Calculated properties

AgTe₃ (space group Im-3m) | DFT-PBE (remark: doubtful) | DOS near EF (about ±0.2 eV): 0.409 states/eV per atom | Fermi-surface average of vF: 8.157 10⁵ m/s
Co₂Si₂Zr (space group I4/mmm), -1.5% uniaxial deformation along [110] | DFT-PBEsol | DOS near EF (about ±0.2 eV): 0.488 states/eV per atom | strain energy Es: 3.052 meV per atom | uniaxial tensile stress (negative in compression): -5.193 GPa
TaNb2HfC3 (space group R3m), on the lattice of TaNb2VC3 | BLYP | DOS near EF (about ±0.2 eV): 0.370 states/eV per atom
Li₃Pb (space group Fm-3m) | revPBE+D3(BJ) | DOS near EF (about ±0.2 eV): 0.288 states/eV per atom | Fermi-surface average of vF: 8.987 10⁵ m/s | modulus of rigidity (Hill average): 21.84 GPa | Young's modulus (Voigt–Reuss–Hill average): 53.17 GPa | elastic tensor component C11: 43.38 GPa | elastic tensor component C12: 25.34 GPa
diplatinum silicide (space group P6₃/mmc), under an applied pressure of 3 GPa | DFT (LDA) | DOS near EF (about ±0.2 eV): 0.402 states/eV per atom
Ni3AuInBi (space group P3m1) | DFT-PBEsol | DOS near EF (about ±0.2 eV): 0.434 states/eV per atom | isotropically averaged Drude plasma energy: 4.565 eV | basal-plane Drude plasma energy ħω_p: 5.020 eV | free-carrier plasma energy in the c direction: 3.482 eV | ρ × λ (directional average): 13.40 10⁻¹⁶ Ω m² | ρ0λ within the basal plane: 11.30 10⁻¹⁶ Ω m²
monoclinic tungsten diphosphide, +2.4% axial strain along [001] at fixed cross-section | DFT (LDA) | DOS near EF (about ±0.2 eV): 0.249 states/eV per atom | strain energy Es: 10.03 meV per atom | uniaxial tensile stress (negative in compression): 9.229 GPa
ordered W₀.₅Mo₀.₅ (space group Cmme), ε_biax = +0.8% in the (001) plane | DFT-PBEsol | DOS near EF (about ±0.2 eV): 0.551 states/eV per atom | strain energy Es: 3.018 meV per atom | average in-plane stress (tensile positive): 3.787 GPa
NbS₃SeTa (space group P3m1) | PBE+D3(BJ) | DOS near EF (about ±0.2 eV): 0.830 states/eV per atom
Cd₅SSe₂Te₂ (space group Imm2) | DFT (LDA) (remark: doubtful) | DOS near EF (about ±0.2 eV): 0.224 states/eV per atom
CoHf₂NiSi₂ (space group R3m), +1% uniaxial deformation along [0001] | DFT-PBEsol | DOS near EF (about ±0.2 eV): 1.225 states/eV per atom | near-EF spin polarization: -20.29 % | largest local spin magnetic moment μ_spin: 0.305 μB | strain energy Es: 0.571 meV per atom | uniaxial tensile stress (negative in compression): 1.353 GPa
AgCo (space group P-3m1) | DFT-PBE | DOS near EF (about ±0.2 eV): 0.611 states/eV per atom | Fermi-surface average of vF: 4.653 10⁵ m/s | near-EF spin polarization: -51.34 % | largest local spin magnetic moment μ_spin: 1.738 μB | isotropically averaged Drude plasma energy: 6.365 eV | basal-plane Drude plasma energy ħω_p: 6.671 eV
In4Te3 (space group R-3m) | rVV10 | DOS near EF (about ±0.2 eV): 0.531 states/eV per atom
Al₂CuNi (space group Imm2), +1% axial strain along [001] at fixed cross-section | DFT-PBE | DOS near EF (about ±0.2 eV): 0.383 states/eV per atom | Fermi-surface average of vF: 6.645 10⁵ m/s
CoFePd₂ (space group Fm-3m) | DFT-r2SCAN | DOS near EF (about ±0.2 eV): 1.626 states/eV per atom | Fermi-surface average of vF: 2.102 10⁵ m/s | near-EF spin polarization: -89.51 % | largest local spin magnetic moment μ_spin: 3.314 μB
Ru5Ir (space group P-6m2) | DFT (LDA) | DOS near EF (about ±0.2 eV): 0.787 states/eV per atom